At the rVV10 level, the neutral Pb vacancy in PbCdSSe (R3m, rhombohedral) (calculated in a cell of 28 atoms) (remark: doubtful) shows a total spin magnetic moment of the cell of 0.162 Bohr magnetons and a maximum site-projected spin moment of 0.017 Bohr magnetons. At the r2SCAN level, the (001) surface of Sc2AlN3 (C2/m) (17.7 Å film) shows a calculated min. direct gap of 1.265 eV. According to PBE, K8SnPbI12 (P2/m, monoclinic) has a volume per atom of 43.9 A^3/atom. At the PBE+D3(BJ) level, VS2 (P-3m1, trigonal) shows an enthalpy of formation of -0.99 eV per atom.